RhMg2Ca8(001) surface (C2/m), 6.7 Å thick film by LDA => vacuum work function 2.05 eV
Rh3W(111) surface (Pm-3m), 11.0 Å thick film by HSE06 => vacuum work function 5.19 eV
V2W (P63/mmc), (10-10) surface, 4.2 Å film by HSE06 => vacuum work function 4.35 eV
V4MoMn5 (P4/mmm), (110) surface, 8.1 Å film by PBEsol => vacuum work function 4.80 eV
Ca2Pd2Bi (C2/c), (100) surface, 19.4 Å film by vdW-DF3-opt1 => vacuum work function 3.12 eV
Al2Ru(001) surface (I4/mmm), 4.2 Å thick film by revTPSS => vacuum work function 3.38 eV
YNi4Ga2Al (R-3m), (11-20) surface, 8.0 Å film by PBEsol => vacuum work function 4.43 eV
In4Sr2Ba3(10-11) surface (P-3m1), 9.2 Å thick film by r²SCAN => vacuum work function 2.71 eV
IrZrP(10-10) surface (P-62m), 5.5 Å thick film by HSE06 => vacuum work function 3.59 eV
Nb3Ti3Zr, film with its surfaces parallel to the (001) planes, ~15 Å thick, indexed on the ordered crystal's axes, outermost Zr replaced by Sc by r²SCAN => vacuum work function 3.19 eV
ZrInSn (Cmcm), (001) surface, 6.2 Å film by r²SCAN => vacuum work function 4.00 eV
rutile ruthenium(IV) oxide(100) surface, 4.5 Å thick film by r²SCAN => vacuum work function 5.53 eV; vs experiment: RuO2 (P42/mnm): work function = 4.95 eV (uniformly oxidised above 600 C)
YCaTeSe(11-20) surface (R3m), 4.2 Å thick film by MVS => vacuum work function 2.50 eV
Rh2AsSb(001) surface (P21/c), 8.7 Å thick film by r2SCAN+SOC => vacuum work function 4.72 eV
Ni3Fe (P4/mmm), (110) surface, 3.5 Å film by r²SCAN => vacuum work function 4.76 eV
IrLaGe(11-20) surface (P63/mmc), 8.5 Å thick film by PBEsol => vacuum work function 3.84 eV
Tl3Sr(111) surface (Pm-3m), 8.4 Å thick film by r²SCAN => vacuum work function 3.21 eV
Fe5NiAl6 (Cmmm), (010) surface, 12.1 Å film by MS-PBEl (remark: doubtful) => vacuum work function 4.55 eV
Sc3Rh (Pnma), (010) surface, 8.4 Å film by vdW-DF2 => vacuum work function 2.33 eV
AlAg4Au5(110) surface (P4/mmm), 6.2 Å thick film by PBEsol => vacuum work function 4.70 eV
La2Mg3Sr(110) surface (P4/mmm), 11.3 Å thick film by r²SCAN => vacuum work function 2.98 eV
CoV (P63/mmc), (10-10) surface, 8.1 Å film by r²SCAN (remark: doubtful) => vacuum work function 4.28 eV
PtHf3S4Te4 (P2/m), two-dimensional structure, N = 2 layers by LDA (remark: doubtful) => vacuum work function 5.15 eV
CuAu(11-20) surface (R-3m), 12.7 Å thick film by PBEsol => vacuum work function 4.79 eV
TaZr2S6, neutral Zr vacancy in a sheet, 27-atom host supercell by mBEEF (remark: doubtful) => vacuum work function 7.00 eV
GaY3Si3(010) surface (Imm2), 10.4 Å thick film by PBEsol => vacuum work function 3.85 eV
Ni6YGe6(10-11) surface (P6/mmm), 11.5 Å thick film by r2SCAN+rVV10 => vacuum work function 4.79 eV
Pt4MoNb(110) surface (Pmmm), 6.8 Å thick film by WC => vacuum work function 4.85 eV
AlY2(010) surface (Pnma), 7.6 Å thick film by BEEF-vdW => vacuum work function 3.72 eV
orthorhombic nickel germanide(110) surface (Pnma), 4.3 Å thick film by optB86b-vdW => vacuum work function 4.92 eV
PtV4(10-11) surface (R-3m), 7.0 Å thick film by TASK => vacuum work function 2.73 eV
MoW6(001) surface (I4/mmm), 11.0 Å thick film by r2SCAN+SOC => vacuum work function 4.11 eV